Task: estimate the r2SCAN meta-GGA result for SrSiP₂ (P4₁2₁2).
Answer: net magnetization 0.00 Bohr magnetons per atom

Task: estimate the r2SCAN meta-GGA result for Mn₂Pd₅Pb (C2/m).
Answer: net magnetization 0.00 Bohr magnetons per atom

Q: What does HSE06 hybrid DFT give for Bi₂Si₃O₉ (P6₃/m)?
A: The net magnetization is 0.00 Bohr magnetons per atom.

Task: estimate the optB86b-vdW result for Ga₆SnIO₁₃F₃ (Cm).
Answer: net magnetization 0.00 Bohr magnetons per atom

Task: estimate the rev-vdW-DF2 result for BaMgPbAs₂ (R3̄m).
Answer: net magnetization 0.00 Bohr magnetons per atom

Q: What does r2SCAN+rVV10 give for ReN₂H (R3m)?
A: The net magnetization is 0.00 Bohr magnetons per atom.

Q: What does r2SCAN meta-GGA give for Bi₃SbS₆ (Pm)?
A: The net magnetization is 0.00 Bohr magnetons per atom.

Q: What does r2SCAN meta-GGA give for YZr₂N (P3̄m1)?
A: The net magnetization is 0.00 Bohr magnetons per atom.

Task: estimate the r2SCAN meta-GGA result for Ba₄Hf₃Nb₄O₁₅ (P4/mmm).
Answer: net magnetization 0.00 Bohr magnetons per atom

Q: What does r2SCAN meta-GGA give for Th3W4N12 (R3)?
A: The net magnetization is 0.00 Bohr magnetons per atom.

Task: estimate the r2SCAN meta-GGA result for Y₅ZnSn₃ (P6₃/mcm).
Answer: net magnetization 0.00 Bohr magnetons per atom

Task: estimate the r2SCAN meta-GGA result for Al₂₄SnGe₄TcO₄₈ (C2) (remark: the magnetic order is undecided).
Answer: net magnetization 0.04 Bohr magnetons per atom